{"compound": "GaAs", "system": "nearest-neighbor As_Ga–O_As pair, charge 0, spin 1/2, about C3v symmetry, nucleus: Ga with 4 As at 2.45 to 2.46 Å, 11.96 Å from the atom with the most spin, mean of 3 alike", "method": "HSE06 hybrid DFT", "remark": "this charge is never the stable one; the cell is far too small for this state; rough, as it's sensitive to the k-mesh; the isotropic part lacks core polarization", "isotropic hf interaction constant a of ⁶⁹Ga [MHz]": 56.9, "axial hyperfine coupling constant b of ⁶⁹Ga (with A∥ = a + 2b) [MHz]": 0.54}
{"compound": "hydroxylated α-cristobalite SiO2(101) with 4.9 single silanols per nm²", "system": "reaction O-Sb(OEt)2* → O-Sb(OH)(OEt)* + CH2=CH2 (alkene elimination; following O-H* + Sb(OEt)3 → O-Sb(OEt)2* + EtOH; the grafted Sb is bonded to one O of the surface), 1.63 nm² supercell", "method": "ωB97M-V//r²SCAN+rVV10", "remark": "not checked against measurements", "activation energy [eV]": 2.49, "Eb,rev referenced to the adsorbed products [eV]": 1.68}
{"compound": "a single Al adatom on monolayer 1T-HfS2", "method": "HSE06//r²SCAN+rVV10", "remark": "the same calculation in r2SCAN+rVV10 missed its lab check on barriers; the program warned about an electronic state; may depend on the cell and k-mesh", "minimum activation energy for surface diffusion by hopping [eV]": 0.144}
{"compound": "decomposition of chemisorbed or physisorbed SiClF3 to surface-bound SiF3 and Cl on Si/Ti-terminated Ti5Si3(0001)", "method": "harmonic transition-state theory on optB88-vdW//rev-vdW-DF2", "remark": "the same calculation in rev-vdW-DF2 missed its lab check on barriers; the program warned about an electronic state", "decadic logarithm of the forward rate coefficient in s⁻¹ at 200 °C": 8.7, "decadic logarithm of the forward rate coefficient in s⁻¹ at 300 °C": 9.5, "decadic logarithm of the forward rate coefficient in s⁻¹ at 400 °C": 10.1, "log10 of the site-normalized backward rate constant in s⁻¹ at unit coverages, 300 °C": -6.6, "log10 of the reactive sticking coefficient at 300 °C": 0.0}
{"compound": "fully OH-passivated Si(111) (one group on each first-layer atom)", "system": "band of the antisymmetric Mo-O stretch of O bonded to Mo (mixed with the bend of OH bonded to Si; one mode per cell) at the reacting site after the step O-H* + MoO2Cl2 → O-MoO2Cl* + HCl, 1.2 nm² surface cell", "method": "rev-vdW-DF2", "remark": "an idealized termination; the product may have lower forms", "mean bond length ⟨r⟩ of the stretching bonds [Å]": 1.717}
{"compound": "bare θ-TaN(0001), ending in Ta", "system": "O atom (in C2H3O; bonded to C, and to 3 Ta of the surface) of reacted acetic acid (split into C2H3O (on Ta), O (on Ta) and H (on Ta)), coverage 1.12 per nm²", "method": "PBEsol ΔSCF on r²SCAN+rVV10 geometries", "remark": "its lab check passed, but had no case like this; the surface is metastable, as it has a lower form; other products may be lower", "O 1s core-level binding energy (CLBE, Fermi-level reference, aligned to one measured peak) [eV]": 532.47}
{"compound": "ZrN", "space_group": "Fm-3m", "system": "free-standing 2.29 nm thick (100) film, 10 atomic layers, 300 K, current along [011]", "method": "RPBE on rescaled r²SCAN geometries", "remark": "not checked against measurements", "ballistic conductance per unit width at E − EF = -0.2 eV [G₀/nm]": 28.3, "ballistic conductance per unit width at E − EF = -0.1 eV [G₀/nm]": 29.2, "ballistic conductance per unit width at E − EF = +0.1 eV [G₀/nm]": 31.2, "ballistic conductance per unit width at E − EF = +0.2 eV [G₀/nm]": 31.8}
{"compound": "In interstitial in a-CaMgSi2O6", "system": "charge state +1, averaged over cells", "method": "r2SCAN meta-GGA", "remark": "a learned potential made the glass", "In Bader charge, transition-state configuration of migration [e]": 0.82, "M_tot at the migration TS [μB]": 0.0, "first-neighbor distance of In at the saddle point for migration [Å]": 2.23, "strain energy of the amorphous host at the migration saddle point [eV]": 2.72}
{"compound": "4H-SiC", "system": "nearest-neighbor Be_Si–N_C pair, most stable configuration of each charge state", "method": "r2SCAN meta-GGA", "remark": "not checked against measurements", "relaxation volume for q = -1, EF at the VBM [Å^3]": -3.7, "Ω_rel for q = -1 with EF at the conduction-band minimum [Å^3]": -4.1, "change in formation energy per unit tensile biaxial strain in the (001) plane for charge state -1 with the Fermi level at the valence band maximum [meV/%]": 148, "dE^f/dε under [100] uniaxial tension, charge state -1, EF = EV [meV/%]": 59}
{"compound": "beta-Ga2O3", "space_group": "C2/m", "system": "vanadium (V, which isn't a vacancy) on Ga's site, charge 0, spin 1, on the Ga site with 6 O at a mean 2.00 Å, about Cs symmetry, nucleus: V with 6 O at 1.95 to 2.09 Å, part of the defect and with the most spin", "method": "HSE06 hybrid DFT", "remark": "transition-metal guests' couplings missed their lab check; the orbital term is left out, and may be large", "⁵¹V isotropic HFCC [MHz]": -126, "axial anisotropy (A∥ − A_iso)/2 of the ⁵¹V hyperfine tensor [MHz]": 33.0}
{"compound": "AlN", "system": "nearest-neighbor C_N–Hf_Al pair, charge -1, spin 1/2, about Cs symmetry, nucleus: Al with 4 N at 1.90 to 1.94 Å, 2.95 Å from the atom with the most spin, mean of 2 alike", "method": "HSE06 hybrid DFT", "remark": "the isotropic part lacks core polarization", "²⁷Al isotropic hyperfine coupling constant [MHz]": 17.9, "²⁷Al dipolar hyperfine coupling b (A∥ = a_iso + 2b) [MHz]": 10.2}
{"compound": "bare RuAl(110)", "system": "ordered monolayer of the amine C10H6F17N (R-NH2 → RNH2*, R = 1H,1H,2H,2H-perfluorodecyl)", "method": "optB88-vdW on rev-vdW-DF2 geometries", "remark": "not checked against measurements; r2SCAN+rVV10's magnetism here may be an artefact; a small difference, which magnifies errors", "differential reaction energy per molecule from 2.28 to 2.66 molecules/nm² (negative = favorable) [eV]": -1.9, "differential reaction energy per molecule from 2.66 to 3.19 molecules/nm² (negative = favorable) [eV]": -2.4}
{"compound": "scission of the Si-N bond of Si(NH2)3-NH2 (a Si3N4 model cluster) by HF2⁻ in aqueous solution", "system": "with 4 extra explicit water molecules and 1 M etchant, via an associative route", "method": "B3LYP-D4/C-PCM", "remark": "this method missed its lab check; ωB97M-V's Si-N barriers are far below those from measured etch rates", "increase in Gibbs energy at 25 °C across the pair of points setting the barrier in ωB97M-V [kJ mol⁻¹]": 31.4}
{"compound": "Br adsorbed on clean InP(110), coverage 1.4 nm⁻²", "system": "removal of one surface atom as InBr(g), 1.47 nm² supercell", "method": "HSE06//r²SCAN+rVV10", "remark": "not checked against measurements; an upper bound", "energy cost of removal at the easiest site found, with any ligands abstracted from the surface [eV]": 2.38}
{"compound": "monoclinic HfO2", "space_group": "P21/c", "system": "nearest-neighbor W_Hf–V_O pair, O site with Hf coordination number 3 and average bond distance 2.08 Å, supercell moment 1 μB for charge +3, 2 μB for charge +2", "method": "HSE06 hybrid DFT", "remark": "the spin is unsure; the pair isn't bound at some charges", "mass-weighted atomic displacement between the relaxed +3 and +2 charge states [amu^½ Å]": 2.18, "largest single-atom relaxation between charge states +3 and +2 [Å]": 0.14}
{"compound": "amorphous multicomponent oxide with In, Ga and Zn cations in a mole ratio of 3:2:1", "system": "In atom (with a share of the trapped electrons; neighbours O at 2.08, 2.13, 2.16 and 2.19 Å; nearest metal In at 2.90 Å; 4.51 Å from the defect) at interstitial H (charge -1; as a hydroxyl; nearest metals Ga at 2.4 Å, In at 2.5 Å, In at 2.8 Å, In at 3.0 Å and In at 3.6 Å)", "method": "LAK on r²SCAN geometries", "remark": "such values missed their lab check, which had only other elements; a learned potential made the glass; it may ionize in a larger cell; metals trap two of the electrons, and in HSE06 such forms are almost never as stable as charge +1", "C_Q(¹¹⁵In) [MHz]": 117, "asymmetry ηQ of the quadrupole coupling tensor": 0.48}
{"compound": "substitutional Mn at a lattice site 0.8 Å below the stepped Ru(10-15) surface", "method": "rev-vdW-DF2", "signed vertical distance of Mn above the clean slab's top atoms [Å]": -0.73, "off-site displacement of Mn [Å]": 0.03, "distance from the manganese atom to its nearest ruthenium neighbor [Å]": 2.59, "AIM atomic charge q_Mn [e]": 0.52, "maximum displacement of the host atoms [Å]": 0.03}
{"compound": "MoO2Br2* + Zn* → MoO2Br* + ZnBr* over Mo(110) at an Zn precoverage of 14.3 per nm²", "system": "supercell area of 1.12 nm²", "method": "harmonic transition-state theory on RPBE//rev-vdW-DF2", "remark": "may be too fast, as any rise to the separated fragments isn't counted", "log10 of the forward rate coefficient in s⁻¹ per surface site at 200 °C, for unit coverages of the reactants": 13.0, "log10 of the forward rate coefficient in s⁻¹ per surface site at 300 °C, for unit coverages of the reactants": 13.1, "log10 of the forward rate coefficient in s⁻¹ per surface site at 400 °C, for unit coverages of the reactants": 13.1}
{"compound": "oxidation of the Si–Ge bond in Si(OH)3-GeH3 (a cluster model of SiGe) by aqueous H2O2 in the presence of HF", "system": "3 further explicit H2O molecules, [etchant] 1 M, preassociated, alternative path, multistep oxidation pathway", "method": "r²SCAN-D4/SMD//B3LYP-D4", "remark": "this method missed its lab check; ωB97M-V's barriers for Ge and SiGe are far above those from measured etch rates", "Gibbs free energy of activation ΔG‡ at 25 °C for the greatest climb from the reactants or any previously reached minimum [kJ mol⁻¹]": 65.4}
{"compound": "H/3C-SiC(001)-2×1", "system": "neutral B atom on Si's site, 1.52 nm² supercell", "method": "RPBE//r²SCAN+rVV10", "remark": "r2SCAN+rVV10 missed its lab check; a carrier lies partly on the slab's underside; may include the trapping of the dopant's carrier", "energy of the atom in the outermost layer relative to the ninth layer [eV]": -1.09, "ΔE(9→3) between dimer rows, negative when favorable [eV]": 0.25, "ΔE_seg(9→1), site H lost to the gas phase as ½ H2, negative = favourable [eV]": -1.38}
{"compound": "bixbyite In2O3", "system": "Cl_O center, charge +1, C1 symmetry, atom: the defect's Cl, with 4 In and 4 O as neighbours", "method": "PBEsol at r²SCAN's lattice", "highest single-atom vibrational wavenumber with all other atoms frozen [cm⁻¹]": 365}
{"compound": "the reaction Al(hfac)* → Al* + hfac* on Rh(100)", "system": "hfac: hexafluoroacetylacetonate", "method": "optB88-vdW//rev-vdW-DF2", "remark": "the same calculation in rev-vdW-DF2 missed its lab check; a lower path, on which other bonds change too, may exist", "barrier height from the adsorbed reactant to the transition state [eV]": 1.23}
{"compound": "Cu", "space_group": "Fm-3m", "system": "A-type step on the (111) surface, 1 ML high, unreconstructed", "method": "r²SCAN+rVV10 on rescaled PBEsol geometries", "remark": "not checked against measurements; not resolved from the numerical error", "step interaction parameter A (E_int/L = A/w² for step length L and terrace width w) [meV Å]": -38}
{"compound": "TiAlN2", "space_group": "I41/amd", "system": "He trapped at a vacancy of Ti, He next to 6 N, one Al atom moved from its own site to a site of Ti", "method": "PBEsol on rescaled r²SCAN geometries", "remark": "not checked against measurements; the lone vacancy reconstructs, with one Al atom moved from its own site to a site of Ti", "ZPE-uncorrected E_bind(He_i–vacancy) with attraction taken as positive [eV]": 3.91, "vacancy trap binding energy for the helium interstitial (attraction positive, r2SCAN ZPVE included) [eV]": 3.96}
{"compound": "ZnTe", "space_group": "F-43m", "system": "Sb on Te's site, charge -1, no free-carrier scattering", "method": "HSE06 (partly with r²SCAN force constants) + T-matrix and Boltzmann transport", "remark": "the same calculation in r2SCAN missed its lab check on dopants that give free carriers; the defect's scattering is probably a little low; the change in the bonds probably reaches beyond the atoms calculated", "defect density threshold for 10% suppression of κph at T = 300 K [cm^-3]": 2.3e+20}
{"compound": "interfacial N dangling bond backed by three Ga, with Cl added, in Si3N4 on the polar faces of Al0.25Ga0.75N", "system": "interface 2 (Si3N4 on N-polar Al0.25Ga0.75N(000-1)), 1.0 Å into the Al0.25Ga0.75N", "method": "r2SCAN meta-GGA", "remark": "one site in one model; a lower structure may be missing; the passivant also bonds to other atoms; the passivant doesn't stay bonded at the defect; the defect moves or rebonds away from this site; the same calculation in HSE06 missed its lab check", "thermodynamic charge transition level ε(0/-2) referenced to the Al0.25Ga0.75N valence band maximum [eV]": 1.39}
{"compound": "TiO2 (amorphous)", "system": "reaction Ti-O + CH3OH → Ti-OCH3 + H-O of one molecule with one Ti-O bond, bond selected as typical, Ti–O distance 1.97 Å, first shell of 6 O for the attacked Ti and 3 Ti for the leaving O, Ti–O–Ti angles involving the bond 102°, 145°", "method": "rev-vdW-DF2 on r²SCAN+rVV10 geometries", "remark": "barely checked against measurements; a learned potential made the glass; other bonds change too; probably about 0.2 eV too low, to judge by coupled cluster on molecules; the search is unsure in glasses with a metal; the attacked bond doesn't fully break", "energy of the transition state with respect to the separated reactants (free molecule and glass) [eV]": 3.61}
{"compound": "amorphous GaZnO_x (Ga/Zn = 5/1)", "system": "O atom (bonded to 3 Ga; 3.52 Å from the defect) at interstitial H (charge +1; as a hydroxyl; nearest metals Ga at 2.3 Å, Ga at 2.4 Å, Ga at 2.5 Å, Ga at 2.6 Å and Ga at 3.4 Å)", "method": "r2SCAN meta-GGA", "remark": "such values missed their lab check; a learned potential made the glass; includes a lasting rearrangement of the glass", "¹⁷O quadrupolar coupling constant C_Q [MHz]": 5.82, "asymmetry ηQ of the quadrupole coupling tensor": 0.55}
{"compound": "a shorted capacitor of wurtzite ZnO (0001) between Ti(0001) electrodes", "system": "8 cation planes thick, hcp Ti strained to fit the film, single domain, planes counted from the interface that the polarization points away from", "method": "r²SCAN+rVV10", "remark": "not checked against measurements; an electrode reconstructed; an interface reacted", "layer-resolved out-of-plane cation–anion polar shift (cation layer 7) [Å]": 0.71, "layer-resolved out-of-plane cation–anion polar shift (cation layer 8) [Å]": -2.66}
{"compound": "ZnO", "system": "Co_Zn center, charge q = 0, 2S = 3", "method": "r2SCAN meta-GGA", "Co displacement from the ideal lattice site [Å]": 0.01}
{"compound": "Zn diffusion along the Cu(111)/Ta-terminated WC-type TaN(0001) coincidence interface", "system": "coincidence-site match of 4:3 surface cells, θ = 30°, TaN strain -0.6%, -0.6%", "method": "RPBE", "remark": "the same calculation in r2SCAN missed its lab check; an idealized interface", "substitutional Zn energy relative to the most stable Zn site there [eV]": 0.00, "energy of the Zn_Cu–V_Cu pair relative to the most stable Zn state there [eV]": 0.49}
{"compound": "polar Pca2_1 ZrO2(111) slab between the (0001) faces of two ruthenium electrodes shorted together", "system": "6 cation planes thick, hcp Ru strained to fit the film, abrupt single-domain model, polarization counted from cubic fluorite, with 1/2 H added for each outermost cation at its top interface, polarized away from the top interface, at the interface that the polarization points toward", "method": "r²SCAN+rVV10", "remark": "not checked against measurements", "surface density of contacts between the film's O and the electrode's Ru [per nm²]": 6.6, "d_min(O_film–Ru_electrode) [Å]": 2.03, "average O–Ru contact length (O in the film, Ru in the electrode) [Å]": 2.08, "surface density of contacts between the film's Zr and the electrode's Ru [per nm²]": 30.6, "d_min(Zr_film–Ru_electrode) [Å]": 2.97, "average Zr–Ru contact length (Zr in the film, Ru in the electrode) [Å]": 3.36}